DFT results

compound & symmetry & system & method & remark & result \\
\hline
LiEuPSe$_{4}$ & Ama2 & - & TM & - & density of states within about 0.4 eV of the Fermi level 1.256 states/eV per atom; spin polarisation near the Fermi level 95.79 %; largest spin moment on one atom 6.475 μB \\
In$_{6}$Ga$_{2}$PtO$_{8}$ & Fm-3m & Cd-on-In substitution (CdIn), 1 in 12 & LC-ωPBE & doubtful & computed gap between filled and empty levels 4.698 eV \\
Rb$_{2}$LiCrBr$_{6}$ & P-3m1 & - & MS1 & - & net moment 0.3 μB/atom \\
Sc$_{4}$Pt$_{2}$PdAg & R-3m & neutral Sc on the Pt site (ScPt), 32-atom cell, from the pure elements & vdW-DF3-opt2 & doubtful: it includes the strain energy of another functional's geometry & defect formation energy 3.2 eV \\
Mg$_{8}$Rh$_{2}$Au(001) slab & C2/m & 18.5 Å film & DFT-HSE06 & - & computed band gap 0.0 eV \\
Al$_{2}$NP & Pmc2$_{1}$ & C-on-N substitution (CN), 1 in 16 & DFT-PBEsol & doubtful: the cell isn't fully relaxed & substitution energy 2.9 eV \\
Ba2CuBiO6 & I4/mmm & - & DFT-PBEsol & - & lattice constant a 5.765 Å; lattice constant c 8.259 Å \\
NiC$_{2}$N$_{2}$S$_{2}$ & C2/m & neutral N on the S site (NS), 42-atom cell & PBEsol+DMFT & - & largest lasting moment of a d shell in the paramagnet 1.746 μB; largest instantaneous moment of a d shell 1.833 μB \\
CaTl$_{2}$O$_{4}$ & Cmcm & neutral Ca monovacancy (VCa), 42-atom cell, from the pure elements & DFT (LDA) & doubtful: it includes the strain energy of another functional's geometry & defect formation energy 9.4 eV \\
CuGa$_{2}$AsSe$_{2}$ & I-4m2 & Bi-on-Se substitution (BiSe), 1 in 10 & r²SCAN+D4 & - & net spin moment of the cell 0.997 μB; largest spin moment on one atom 0.181 μB \\
ordered Zr$_{0.8}$Ti$_{0.2}$C & C2/m & Hf-on-Zr substitution (HfZr) (site 1 of 2), 1 in 12 & DFT-r2SCAN & - & lattice constant a 5.685 Å; lattice constant b 3.282 Å; lattice constant c 13.49 Å; mean distance from the doped site to its 6 nearest neighbours 2.320 Å; change in volume per atom -0.311 % \\
ordered Ge$_{1.5}$Si$_{1.5}$C$_{4}$ & R3m & - & DFT-r2SCAN & - & energy of formation 0.3 eV/atom \\